Simulation summary

## Bi(0001)/niobium monoxide-type NbO(110)
r2SCAN+rVV10 results
work of separation: 1.60 J/m^2
Young contact angle θY: 0 degrees
equilibrium interface separation deq: 1.75 Å

## Ru3Ca/amorphous Al2O3
DFT (r2SCAN) results
remark: a learned potential made the glass
Φm,vac (separated metal slab): 2.608 eV
work of adhesion Wad for rigid separation: 1.895 J/m^2

## orthorhombic perovskite BaTiO3(010)/orthorhombic GdScO3(001) interface
r2SCAN+rVV10 results
work of separation: 2.78 J/m^2
shortest interatomic distance across the interface: 2.05 Å

## Pt on amorphous ZrO2
r2SCAN with HSE06 band edges results
remark: a learned potential made the glass; doubtful
p-type Schottky barrier height: 2.821 eV

## cubic LuMg(110)/hexagonal ZnO(11-20) interface
r2SCAN+rVV10 results
shortest interatomic distance across the interface: 1.99 Å
interfacial dipole shift: -0.62 eV

## cubic SrF2(110)/fcc Cu(110) interface
r2SCAN+rVV10 results
remark: this method missed its lab check
optical dielectric constant of the film along the surface normal: 2.18

## AlN(10-10) covered by YSi
r2SCAN with HSE06 band edges results
remark: this method failed its lab check
n-type Schottky barrier height: 2.45 eV
p-type Schottky barrier height: 3.15 eV

## junction between β-AlIn0.25Ga0.75O3 and β-(Al0.25Ga0.75)2O3, strained to β-Ga2O3 (010)
a dielectric-dependent hybrid + spin-orbit coupling results
conduction-band edge of β-(Al0.25Ga0.75)2O3 above that of β-AlIn0.25Ga0.75O3: -0.150 eV
calculated bandgap of β-AlIn0.25Ga0.75O3: 5.733 eV
calculated bandgap of β-(Al0.25Ga0.75)2O3: 5.440 eV

## R-3m YOF(0001) on Pnma Ca2Si(100)
r2SCAN+rVV10 results
work of separation: 0.45 J/m^2
shortest interatomic distance across the interface: 2.28 Å
interfacial dipole shift: -0.77 eV

## cubic GeTe(100) on a cubic AlAs(110) substrate
r2SCAN+rVV10 with HSE06 band edges results
valence-band edge of GeTe above that of AlAs: 0.54 eV
conduction-band edge of GeTe above that of AlAs: -1.15 eV

## tetragonal BaMoO4(001)/orthorhombic Na3AgO2(001) interface
r2SCAN+rVV10 results
work of separation: 0.63 J/m^2
shortest interatomic distance across the interface: 2.19 Å
interfacial dipole shift: 2.54 eV

## junction between InAlSb (18.75% In) and AlAsSb (68.75% Sb), strained to InAs (001)
HSE06 + spin-orbit coupling results
conduction-band edge of AlAs0.3125Sb0.6875 above that of In0.1875Al0.8125Sb: -0.151 eV
valence-band edge of In0.1875Al0.8125Sb above that of AlAs0.3125Sb0.6875: 0.281 eV
calculated bandgap of In0.1875Al0.8125Sb: 1.271 eV
calculated bandgap of AlAs0.3125Sb0.6875: 1.401 eV